DFT results

Within r2SCAN+rVV10, Ag2ZnSnTe3S (No. 8) is found to have a nearest neighbours (Zn–S) of 2.35 Å, a nearest neighbours (Sn–S) of 2.48 Å, a nearest neighbours (Ag–S) of 2.50 Å and a nearest neighbours (Zn–Te) of 2.65 Å.
LiAl(CN2)2 (No. 60) was studied in r²SCAN, where its nearest neighbours (C–N) equals 1.21 Å, its nearest neighbours (Al–N) equals 1.98 Å and its nearest neighbours (Li–N) equals 2.22 Å.